Computed values

r2SCAN + T-matrix and Boltzmann transport gives the point defect Fe_Zn in zinc indium gallium oxide ZnInGaO₄ (space group R3m) (ordered cell, q = +2, 4 unpaired spins, no phonon-electron scattering, n_def = 1e20 cm⁻³, 300 K, BTE-RTA) (remark: this method missed its lab check on dopants that give free carriers; the defect's scattering is probably a little low; leaves out scattering by the defect's spin or reorientation; the real, disordered material conducts heat much less well) a frequency at which the cumulative κL reaches 50% of its total of 1.5 THz and a phonon mean free path ℓ at which the normalised accumulated κ is 50% of 240 nm.
r2SCAN-D4//ωB97X-D3(BJ) predicts that the unimolecular decomposition of WF₂Cl₃(g) to WF₂Cl₂(g) and Cl(g) (remark: not checked against measurements) has a BDE at 0 K of 3.61 eV.
optB88-vdW//r2SCAN+rVV10 predicts that the reaction Ru(EtCp)(NC4H4) → Ru(EtCp)* + NC4H4* (Ru(EtCp)(NC4H4) = (ethylcyclopentadienyl)(pyrrolyl)ruthenium) at a full inhibitor layer of bis(dimethylamino)dimethylsilane (bound by SiMe2(NMe2)2 → SiC6H17N2* + ½ H2; 1.9 per nm²) on bare Ru(0001) (1.57 nm² cell) (remark: not checked against measurements; the inhibitors move aside, over an unknown barrier) has an adsorbed-product state energy with respect to the isolated reactants of -0.67 eV.
r2SCAN ΔSCF predicts that a Ga atom (with a share of the trapped electrons; neighbours O at 1.91, 1.93 and 2.10 Å; nearest metal Ga at 2.48 Å; 3.69 Å from the defect) at interstitial H (charge -1; as a hydroxyl; nearest metals Ga at 2.4 Å, Ga at 2.7 Å, Ga at 3.6 Å, Ga at 3.7 Å and Ga at 3.7 Å) in glassy Ga₂O₃ (remark: not checked against measurements; a learned potential made the glass; metals trap two of the electrons, and in HSE06 such forms are almost never as stable as charge +1; without the cell's charged background, about 0.2 eV higher per unit of positive charge) has a ΔEB(Ga 2p) with respect to the pristine-film Ga average of -0.63 eV.